bare Ru(0001), reaction Ru(EtCp)2 → C14H17Ru* + H* (by C-H scission; Ru(EtCp)2 = bis(ethylcyclopentadienyl)ruthenium) at a full inhibitor layer of FC6H4NH2 (bound by FC6H4NH2 → C6H5NF* + ½ H2; 2.5 per nm²), less one molecule per cell,, 1.57 nm² cell, gas at 10 Pa by transition-state theory on optB88-vdW//r2SCAN+rVV10 (remark: not checked against measurements; assumes that the H is carried off; with estimated vibrations) → log10 of the net rate per site in s⁻¹ at 150 °C, ignoring competing reactions 4.2, log10 of the net rate per site in s⁻¹ at 250 °C, ignoring competing reactions 3.8, log10 of the net rate per site in s⁻¹ at 350 °C, ignoring competing reactions 3.1
bare Mo(110) slab, reaction [C5H7O2]* + Ru(tmm)(CO)3 → [C5H7O2]Ru(tmm)(CO)2* + CO (Ru(tmm)(CO)3 = tricarbonyl(trimethylenemethane)ruthenium) at a full inhibitor layer of acetylacetone (enol) (bound by Hacac → C5H7O2* + ½ H2; 3.3 per nm²), less one molecule per cell,, 1.54 nm² cell, gas at 10 Pa by transition-state theory on rev-vdW-DF2//r2SCAN+rVV10 (remark: not checked against measurements; from a constrained structure, not a true saddle; the constraint may raise the top; with estimated vibrations) → log10 of the net rate per site in s⁻¹ at 150 °C, ignoring competing reactions -11.4, log10 of the net rate per site in s⁻¹ at 250 °C, ignoring competing reactions -9.8, log10 of the net rate per site in s⁻¹ at 350 °C, ignoring competing reactions -8.6
amorphous HfO2 with 6.7 OH per nm², reaction [C6H5O3P]H* + HfCl4 → [C6H5O3P]HfCl3* + HCl at a full inhibitor layer of phenylphosphonic acid (bound by PhPO3H2 + OH* → PC6H5O3* + H* + H2O; 3.3 per nm²), less one molecule per cell,, 1.19 nm² cell, gas at 10 Pa by transition-state theory on optB88-vdW//r2SCAN+rVV10 (remark: not checked against measurements; one patch of a glass that a learned potential made; with estimated vibrations) → log10 of the net rate per site in s⁻¹ at 150 °C, ignoring competing reactions 4.1, log10 of the net rate per site in s⁻¹ at 250 °C, ignoring competing reactions 4.1, log10 of the net rate per site in s⁻¹ at 350 °C, ignoring competing reactions 4.1
bare TiN(100), reaction Ru(tmm)(CO)3 → Ru(tmm)(CO)2* + CO* (Ru(tmm)(CO)3 = tricarbonyl(trimethylenemethane)ruthenium) at a full inhibitor layer of 1,2-ethanedithiol (bound by ethanedithiol → C2H5S2* + ½ H2; 3.4 per nm²), 1.78 nm² cell by optB88-vdW//r2SCAN+rVV10 (remark: not checked against measurements; an unconfirmed saddle; its electronic state is in doubt; the reference layer relaxed to a lower form) → energy barrier with respect to the adsorbed state 1.71 eV
hydrogen-passivated Si0.5Ge0.5(100)-(2×1) surface with a single H on every dimer atom, reaction Ge-H* + PH2(tBu) → Ge-PH2* + isobutane (PH2(tBu) = (tert-butyl)phosphine), 1.22 nm² cell by r2SCAN+rVV10 (remark: one random arrangement of the alloy) → r(P–Ge) for the bond formed, product structure 2.34 Å
bare W(110) slab, reaction Mo(NtBu)2(NMe2)2 → Mo(NtBu)(NMe2)2* + NtBu* (Mo(NtBu)2(NMe2)2 = bis(tert-butylimido)bis(dimethylamido)molybdenum) at a full inhibitor layer of butanethiol (bound by BuSH → C4H9S* + ½ H2; 6.1 per nm²), 1.48 nm² cell, gas at 10 Pa by transition-state theory on optB88-vdW//r2SCAN+rVV10 (remark: not checked against measurements; a surface atom is drawn up, over an unknown barrier; from a constrained structure, not a true saddle; the final products' energy is unknown; the top may be a constrained point on the way into the layer; with estimated vibrations) → log10 of the net rate per site in s⁻¹ at 150 °C, ignoring competing reactions -106.2, log10 of the net rate per site in s⁻¹ at 250 °C, ignoring competing reactions -87.2, log10 of the net rate per site in s⁻¹ at 350 °C, ignoring competing reactions -74.2
a-Ta2O5 slab with 4.7 surface OH per nm², reaction MoCl5 → MoCl4* + Cl* at a full inhibitor layer of acetic acid (bound by AcOH + OH* → C2H3O2* + H2O; 3.9 per nm²), 1.27 nm² cell, gas at 10 Pa by transition-state theory on HSE06-D3(BJ)//r2SCAN+rVV10 (remark: not checked against measurements; a lower path may exist; from a constrained structure, not a true saddle; one patch of a glass that a learned potential made; the inhibitors move aside, over an unknown barrier; the reference layer relaxed to a lower form; the slab has a lower form; the top may be a constrained point on the way into the layer; with estimated vibrations) → log10(k/s⁻¹) from the adsorbed state at 400 °C 2.6
bare Cu(111) slab, reaction [C4H11O3Si]* + Ru(tmm)(CO)3 → [C4H11O3Si]Ru(tmm)(CO)2* + CO (Ru(tmm)(CO)3 = tricarbonyl(trimethylenemethane)ruthenium) at a full inhibitor layer of butyltrihydroxysilane (bound by Si(nBu)(OH)3 → SiC4H11O3* + ½ H2; 5.4 per nm²), 1.48 nm² cell, gas at 10 Pa by transition-state theory on optB88-vdW//r2SCAN+rVV10 (remark: not checked against measurements; from a constrained structure, not a true saddle; the reference layer relaxed to a lower form; with estimated vibrations) → log10(k/s⁻¹) from the adsorbed state at 250 °C -46.7
bare tetragonal W2N(001), of the β-Mo2N type, reaction Ru(tmm)(CO)3 → C7H5O3Ru* + H* (by C-H scission, on the surface's metal atoms; Ru(tmm)(CO)3 = tricarbonyl(trimethylenemethane)ruthenium), 1.46 nm² cell, gas at 10 Pa by transition-state theory on optB88-vdW//r2SCAN+rVV10 (remark: r2SCAN+rVV10 missed its lab check on sticking probabilities; assumes that the H is carried off; its electronic state is in doubt; the adsorbed molecule has a nearly broken bond; the slab has a lower form) → log10 of the net rate per site in s⁻¹ at 150 °C, ignoring competing reactions 4.2, log10 of the net rate per site in s⁻¹ at 250 °C, ignoring competing reactions 4.2, log10 of the net rate per site in s⁻¹ at 350 °C, ignoring competing reactions 4.1, log10 of the net rate per site in s⁻¹ at 450 °C, ignoring competing reactions 4.1
model of the native oxide film on cobalt, wurtzite CoO(0001) with bridging OH at a surface density of 5.7 nm⁻², reaction O-H* + Ru(tmm)(CO)3 → O-Ru(CO)3(tmm·H)* (Ru(tmm)(CO)3 = tricarbonyl(trimethylenemethane)ruthenium) at a full inhibitor layer of 3-hexyne (bound by hexyne + H* → C6H11*; 2.8 per nm²), 1.40 nm² cell, gas at 10 Pa by transition-state theory on r2SCAN+rVV10 (remark: not checked against measurements; from a constrained structure, not a true saddle; the final products' energy is unknown; with estimated vibrations) → log10 of the net rate per site in s⁻¹ at 150 °C, ignoring competing reactions -37.0, log10 of the net rate per site in s⁻¹ at 250 °C, ignoring competing reactions -30.1, log10 of the net rate per site in s⁻¹ at 350 °C, ignoring competing reactions -25.4
amorphous TiO2 with 4.1 OH per nm², carrying the product of O-H* + Ru(cymene)(chd) → O-Ru(cymene)(chd·H)*, reaction Ru(cymene)(chd·H)* + H2 → Ru(chd·H)(H2)* + cymene (with the co-reactant's H-H bond parted), 1.46 nm² cell by rev-vdW-DF2//r2SCAN+rVV10 (remark: not checked against measurements; a lower path may exist; an approximate top, which may be no true saddle; one patch of a glass that a learned potential made) → energy barrier with respect to the adsorbed state 1.72 eV, transition-state energy relative to the separated reactants 1.64 eV
a-SiO2 slab with 4.1 surface OH per nm², reaction C8H18O3P* + H2O → OctPO3H2 + OH* at a full inhibitor layer of octylphosphonic acid (bound by OctPO3H2 + OH* → PC8H18O3* + H2O; 4.1 per nm²), 1.45 nm² cell, gas at 10 Pa by transition-state theory on optB88-vdW//r2SCAN+rVV10 (remark: r2SCAN+rVV10 missed its lab check on layers' densities and losses; a higher saddle may lie on the way; no saddle was found; one patch of a glass that a learned potential made; the reference surface relaxed to a lower form; the slab has a lower form) → log10 of the reaction probability per surface collision at 250 °C -7.2
Si(110), with one H on each top Si atom, reaction Si-H* + HfCl4 → Si-HfCl3* + HCl, 1.25 nm² cell, gas at 10 Pa by transition-state theory on r2SCAN+rVV10 (remark: this method missed its lab check on sticking probabilities; with estimated vibrations) → log10 of the first-order pre-exponential factor for reaction of the adsorbed species in s⁻¹ at 250 °C 11.9, log10(k/s⁻¹) from the adsorbed state at 250 °C -8.3
bare Co(0001) slab, reaction HfCp2Cl2 → Hf(C5H5)2Cl* + Cl* (HfCp2Cl2 = dichlorobis(cyclopentadienyl)hafnium), 0.84 nm² cell by rev-vdW-DF2//r2SCAN+rVV10 (remark: r2SCAN+rVV10 missed its lab check on barriers; a higher saddle may lie on the way; crowded by its periodic images; the adsorbed molecule has a nearly broken bond) → energy barrier with respect to the adsorbed state 0.12 eV
H-terminated 4H-SiC(0001) (one H per surface Si atom), (1-ethyl-1,4-cyclohexadiene)(ethylbenzene)ruthenium adsorbed, 0.98 nm² cell by transition-state theory on optB88-vdW//r2SCAN+rVV10 (remark: not checked against measurements; crowded by its periodic images; on the hexagonally stacked one of this polytype's two terraces) → Arrhenius E_a for molecular desorption at 250 °C 0.91 eV, log10 k_des (k_des in s⁻¹) for desorption of the intact molecule at 150 °C 6.9, log10 k_des (k_des in s⁻¹) for desorption of the intact molecule at 250 °C 9.0, log10 k_des (k_des in s⁻¹) for desorption of the intact molecule at 350 °C 10.4, log10 k_des (k_des in s⁻¹) for desorption of the intact molecule at 450 °C 11.4
a-Al2O3 with 7.2 F/nm², reaction Ru(dmbd)(CO)3 → Ru(dmbd)(CO)2* + CO (Ru(dmbd)(CO)3 = tricarbonyl(2,3-dimethylbutadiene)ruthenium), 1.11 nm² cell, gas at 10 Pa by transition-state theory on r2SCAN+rVV10 (remark: this method missed its lab check on sticking probabilities; one patch of a glass that a learned potential made; the slab has a lower form) → log10 of the net rate per site in s⁻¹ at 150 °C, ignoring competing reactions -5.3, log10 of the net rate per site in s⁻¹ at 250 °C, ignoring competing reactions -4.4, log10 of the net rate per site in s⁻¹ at 350 °C, ignoring competing reactions -3.9, log10 of the net rate per site in s⁻¹ at 450 °C, ignoring competing reactions -3.4
hydroxylated hexagonal La2O3(0001), with 10.0 OH per nm², reaction Ru(tmm)(CO)3 → Ru(tmm)(CO)2* + CO (Ru(tmm)(CO)3 = tricarbonyl(trimethylenemethane)ruthenium) at a full inhibitor layer of aniline (bound by aniline + OH* → C6H6N* + H2O; 3.3 per nm²), 1.20 nm² cell, gas at 10 Pa by transition-state theory on rev-vdW-DF2//r2SCAN+rVV10 (remark: not checked against measurements; from a constrained structure, not a true saddle; the final products' energy is unknown; the slab has a lower form; the surface has many forms, and lower ones may exist; with estimated vibrations) → log10 of the net rate per site in s⁻¹ at 150 °C, ignoring competing reactions -41.1, log10 of the net rate per site in s⁻¹ at 250 °C, ignoring competing reactions -33.5, log10 of the net rate per site in s⁻¹ at 350 °C, ignoring competing reactions -28.3
pristine NiAl(110), reaction HfCp(NMe2)3 → Hf(C5H5)(NMe2)2* + NMe2* (HfCp(NMe2)3 = (cyclopentadienyl)tris(dimethylamido)hafnium), 0.92 nm² cell by RPBE//r2SCAN+rVV10 (remark: not checked against measurements) → energy of the adsorbed products relative to the separated reactants 1.93 eV
amorphous WO3 with 4.1 OH per nm² (a model of tungsten's native oxide), carrying the product of O-H* + Mo(cht)(CO)3 → O-Mo(CO)3(cht·H)*, reaction Mo(CO)3(cht·H)* + H2 → MoH(CO)3(cht·H)* + H* (with that H on an atom that held the fragment), 1.46 nm² cell by HSE06-D3(BJ)//r2SCAN+rVV10 (remark: not checked against measurements; a lower path may exist; an unconfirmed saddle; one patch of a glass that a learned potential made; the precursor's own reaction is doubtful) → energy barrier with respect to the adsorbed state 1.08 eV, transition-state energy relative to the separated reactants 0.96 eV
Cu2O(100) with 5.6 bridging OH per nm² (a model of copper's native oxide), carrying the product of CoCp(CO)2 → C7H4CoO2* + H* (by C-H scission), reaction Co(CO)2(C5H4)* + H2 → Co(CO)(C5H4)(H2)* + CO (with the co-reactant's H-H bond parted), 1.43 nm² cell, gas at 10 Pa by transition-state theory on optB88-vdW//r2SCAN+rVV10 (remark: not checked against measurements; a higher saddle may lie on the way; a spin crossing wasn't calculated; an approximate top, which may be no true saddle; its electronic state is in doubt; the precursor's own reaction is doubtful; with estimated vibrations) → log10 of the net rate per site in s⁻¹ at 150 °C, ignoring competing reactions -20.9, log10 of the net rate per site in s⁻¹ at 250 °C, ignoring competing reactions -16.1, log10 of the net rate per site in s⁻¹ at 350 °C, ignoring competing reactions -12.9, log10 of the net rate per site in s⁻¹ at 450 °C, ignoring competing reactions -10.6
Mo native oxide, modeled as a-MoO3 with 4.1 OH/nm², reaction O-[C3H9Si]* + Ru(EtCp)2 → O-Ru(EtCp)* + [C3H9Si]EtCp (Ru(EtCp)2 = bis(ethylcyclopentadienyl)ruthenium) at a full inhibitor layer of (dimethylamino)trimethylsilane (bound by SiMe3(NMe2) + H* → SiC3H9* + C2H7N; 2.7 per nm²), less one molecule per cell,, 1.46 nm² cell by optB88-vdW//r2SCAN+rVV10 (remark: not checked against measurements; a lower path may exist; a structure isn't fully relaxed; from a constrained structure, not a true saddle; its electronic state is in doubt; one patch of a glass that a learned potential made) → transition-state energy relative to the separated reactants 4.35 eV, energy barrier with respect to the adsorbed state 5.87 eV
bare Rh(111), reaction RuO4 → RuO3* + O*, 0.99 nm² cell by optB88-vdW//r2SCAN+rVV10 (remark: not checked against measurements; its electronic state is in doubt; r2SCAN+rVV10's magnetism here may be an artefact) → adsorbed-product state energy with respect to the isolated reactants (with annealing of the surface) -3.60 eV
Ge(100)-(2×1) with H-Ge-Ge-H surface dimers (one H per dimer atom), reaction aniline → NHPh* + H* (by N-H scission), 1.28 nm² cell by rev-vdW-DF2//r2SCAN+rVV10 (remark: r2SCAN+rVV10 missed its lab check on barriers) → energy barrier with respect to the adsorbed state 0.97 eV, transition-state energy relative to the separated reactants 0.61 eV
AlN(0001), with NH2 on three in four of the top Al atoms and NH3 on the rest, carrying the product of N-H* + MoCp2H2 → N-MoH2(C5H5)* + CpH, reaction MoH2(C5H5)* + H2 → MoH3* + CpH, 1.00 nm² cell by r2SCAN+rVV10 (remark: not checked against measurements; a higher saddle may lie on the way; a spin crossing wasn't calculated; the polar slab has an unscreened field; the precursor's own reaction is doubtful) → energy barrier with respect to the adsorbed state 1.28 eV, transition-state energy relative to the separated reactants 1.19 eV